Formula & Symmetry & Case & Functional & Remark & Result \\
\hline
H-terminated Si(100)-(2×1), one H per surface dimer atom & - & reaction SnCl4 → SnCl3* + Cl* (opening one of the surface's Si-Si bonds), 1.18 nm² periodic slab, gas held at 10 Pa & transition-state theory on ωB97M-V//r2SCAN+rVV10 & r2SCAN+rVV10 missed its lab check on sticking probabilities; other bonds change too; with estimated vibrations & log10 of the net rate per site in s⁻¹, ignoring competing reactions (150 °C) -12.1; log10 of the net rate per site in s⁻¹, ignoring competing reactions (250 °C) -9.7; log10 of the net rate per site in s⁻¹, ignoring competing reactions (350 °C) -8.1; log10 of the net rate per site in s⁻¹, ignoring competing reactions (450 °C) -6.9 \\
β-Si3N4(0001) with 6.0 Si-H and 6.0 NH per nm² & - & band of the bend of SiH bonded to three N (mixed with the antisymmetric Si-N stretch of NH bonded to two Si; the higher in wavenumber of 2 such; 3 modes per cell), A$_{cell}$ = 1.5 nm² & rev-vdW-DF2 & not checked against measurements; less sure, as it couples to atoms that were held & infrared intensity (per cell, field normal to the surface) 33 km/mol \\
a regular Al-O bond near the interface of Al2O3 on Ga-terminated GaAs(001) & - & 1.2 Å into the amorphous Al2O3 from interface 1, the upper cation-terminated (001) face of GaAs against Al2O3, total charge 0, reaction: Al-O + HF → Al-F + H-O & HISS + transition-state theory with a kT/h prefactor & one path at one site in one model; the bonds that change differ from those named; may include a change elsewhere in the stack; not checked against measurements & log10 of the zero-point-corrected reverse rate per second (at 125 °C) -9.0; log10 of the zero-point-corrected reverse rate per second (at 400 °C) 0.2 \\
initially bare Al(111), after adsorbing 3.6 Br per nm² & - & reaction Br(g) → Br(surface), 0.83 nm² cell & r2SCAN+rVV10 & this method missed its lab check & mean reaction energy (from zero up to this coverage) -3.02 eV \\
freestanding (001)-oriented monoclinic Hf$_{0.5}$Zr$_{0.5}$O$_2$ (P21/c) thin film with a thickness of 6 cation layers & - & alternating Hf and Zr planes, 1 O replaced by NH per 27 Å² cell on each surface & one-shot HSE06 on r2SCAN+rVV10 orbitals and geometries & not checked against measurements; sensitive to the arrangement of H; the k-mesh can miss a band edge & ionisation energy (face with the higher vacuum level) 6.12 eV; ionisation energy (face with the lower vacuum level) 5.99 eV; electron affinity (face with the higher vacuum level) 2.10 eV; electron affinity (face with the lower vacuum level) 1.97 eV; calculated band gap (counting any surface states) 4.02 eV \\
reactant complex of the gas-phase abstraction CuI + SiH3 → Cu + SiH3I & - & spin multiplicity 2 & r2SCAN-D4//ωB97X-D3(BJ) & not checked against measurements & enthalpy at 298 K relative to the separated reactants -144.1 kJ/mol \\
H interstitial in amorphous In-Ga-Zn-O (In:Ga:Zn = 2:1:2) & - & 161-atom model no. 2 & r2SCAN meta-GGA & a learned potential made the glass; not checked against measurements; the RPA puts such levels lower in energy & transition level below conduction band (+1/-1, between each charge's most stable site, counting only the hydride at -1) -1.15 eV; transition level below conduction band (+1/-1, between each charge's most stable site) -1.01 eV \\
wurtzite ZnO & P63mc & Si on Zn's site, charge +2, atom: Zn with 4 O at 1.94 to 2.14 Å, 3.3 Å from the defect & HSE06 ΔSCF on r2SCAN geometries & such values missed their lab check, which had only other elements & core-level Zn 2p binding-energy shift (relative to the perfect crystal) 1.16 eV \\
CF3 adsorbed on bare Mo(110) & - & coverage 0.89 per nm², intact & rev-vdW-DF2 & the same calculation in r2SCAN+rVV10 missed its lab check & adsorption energy (negative if bound) -2.54 eV \\
trigonal tellurium & P3$_1$21 & As$_{\mathrm{Te}}$, chemical potentials referenced to the elemental phases & rev-vdW-DF2 with HSE06 band edges & an unsure finite-size correction; not checked against measurements & formation energy with Fermi level in mid gap 0.35 eV; most stable charge with Fermi level in mid gap -1 e \\
the gas-phase dissociation Ge(NH2)3⁻ → Ge(NH2)2 + NH2⁻ & - & - & ωB97M-V//ωB97X-D3(BJ) & not checked against measurements & dissociation energy at 0 K 2.26 eV \\
monoclinic HfO2 & P21/c & C on O's site next to C on O's site, charge +1, spin 1/2, on the O site with 3 Hf at a mean 2.08 Å and the O site with 3 Hf at a mean 2.08 Å, about C1 symmetry, nucleus: Hf with 6 O at 2.05 to 2.21 Å and 1 C at 2.36 Å, 2.36 Å from the atom with the most spin & PBEsol on HSE06 geometries & - & net spin on the atom (in its Voronoi cell) 0.050 electrons \\
amorphous In-Ga-Zn oxide (In:Ga:Zn = 5:1:6) & - & O atom (bonded to 1 In and 3 Zn; 2.98 Å from the defect) at an O vacancy holding one H (charge +1; as H on metal; the missing O was bonded to 2 In and 2 Zn; nearest metals Zn at 2.2 Å, In at 2.2 Å, Zn at 2.6 Å, Zn at 2.6 Å and In at 2.7 Å) & r2SCAN meta-GGA & not checked against measurements; a learned potential made the glass; without the cell's charged background, about 0.2 eV higher per unit of positive charge; with the core hole its sign may differ & initial-state O 1s binding-energy shift (relative to its element's mean in the defect-free film) 0.28 eV; initial-state O 1s binding-energy shift (relative to the same atom without the defect) 0.00 eV \\
orthorhombic nickel monosilicide (NiSi) & Pnma & - & RPBE on rescaled r2SCAN geometries & not checked against measurements & bulk ballistic conductance per area at 300 K (along [010]) 0.563 ×10¹⁵ S/m² \\
interstitial N at the coincidence interface of C54 TiSi2(001) with Ru(0001) & - & one solute atom per 0.79 nm², matched at 1:3 surface cells, rotated by 29.9°, Ru strained by 2% and 1.4%, with a the shortest axis and c the longest & r2SCAN meta-GGA & this method missed its lab check; an idealized interface, with no sites tried inside the Ru; the conductor would break within itself first & Rice-Wang change in the work of separation per solute atom (negative if embrittling) (solute on the Ru fracture surface) -1.50 eV; change in the work of separation per area (solute on the Ru fracture surface) -0.31 J/m² \\
unsupported 4-cation-layer (001) slab cleaved from ferroelectric o-ZrO$_2$ (Pca21) & - & polarization along c, 1 F⁻ adsorbed on the positive surface and 1 O replaced by F on the negative surface per 27 Å² cell & one-shot HSE06 on r2SCAN+rVV10 orbitals and geometries & not checked against measurements; the k-mesh can miss a band edge & electron affinity (from the bulk band edge, polarization's positive face) 1.91 eV; electron affinity (from the bulk band edge, polarization's negative face) 3.04 eV \\